Computed values

Compound  Space group  System  Method  Remark  Result
Ba3ZrTi2O9  P4/mmm  -  PBE  -  calculated E_g 1.77 eV
Sr2CaMoO6  Fm-3m  at 3 GPa  PBEsol  doubtful  hole effective mass (harmonic mean over directions) 1.560 mₑ
Al2ZrO5  Cmcm  +3% biaxial strain in the (001) plane, other dimensions held  LAK  -  hole effective mass (harmonic mean over directions) 1.122 mₑ
spinel Y2CdS4  Fd-3m  -3% biaxial strain in the (001) plane  PBEsol  without LO-TO splitting  highest-frequency Γ mode without LO–TO splitting 342 cm^-1
La2CuTiS6  Fm-3m  -  PBEsol  -  formation energy per atom -1.35 eV atom⁻¹
ordered Hf1.5Zr1.5N2  C2/m  -  PBEsol  -  density of states N(E) averaged over approximately E_F ± 0.2 eV 0.423 states/eV per atom
SrRuSe3  Imma  -  PBEsol  -  atomic volume 21.8 Å³/atom
ordered Ge0.25Si0.75  P3m1  -2% biaxial strain in the (10-10) plane  GFN1-xTB (tight binding)  -  softest optical mode frequency at q = 0 (negative if unstable) 68.37 cm^-1